crystal, case, method, remark, isotropic hyperfine interaction with the oxygen-17 nucleus [MHz], ¹⁷O dipolar hyperfine coupling T (A∥ = a_iso + 2T) [MHz]
zincite (zinc oxide), "Ag–vacancy complex (Ag_Zn–V_Zn), charge 0, spin 1/2, about Cs symmetry, nucleus: O with 4 Zn at 1.98 Å, 2.98 Å from the atom with the most spin", r2SCAN on HSE06 geometries, in a test radical the isotropic part was over 25% off the all-electron value, -5.00, -7.86